an Mo self-adatom at a close-packed step on Mo(110), Ni impurities filling alternate edge positions was studied in r²SCAN+rVV10 (remark: this method missed its lab check on barriers; the adatom is metastable, as it's lower once it enters or rearranges the surface; the slab's magnetism may be an artefact; the added element's arrangement is assumed), where its barrier for adatom descent by rolling over the step edge, from the upper-edge site equals 0.864 eV, its ESB for a descending hop (descent transition state relative to terrace transition state) equals 0.786 eV, its activation energy for step descent via the exchange mechanism, starting at the upper edge equals 0.304 eV and its ESB for descent by exchange (descent transition state relative to terrace transition state) equals 0.227 eV.